Computed values

La3Ir2Sn7 (Cmmm, orthorhombic) by r²SCAN → nearest-neighbour Ir–Sn distance 2.58 Å, nearest-neighbour La–Sn distance 3.31 Å
Re2PCl13 (P21/m) by r2SCAN+rVV10 → nearest-neighbour P–Cl distance 1.94 Å, nearest-neighbour Re–Cl distance 2.29 Å
Ni2Au8Zn (C2/m, monoclinic) by r²SCAN → nearest-neighbour Ni–Au distance 2.64 Å, nearest-neighbour Au–Zn distance 2.70 Å
VPd15In4 (P4/mmm, tetragonal) by r²SCAN → dNN(Pd–Pd) 2.71 Å, nearest-neighbour V–Pd distance 2.71 Å, nearest-neighbour Pd–In distance 2.80 Å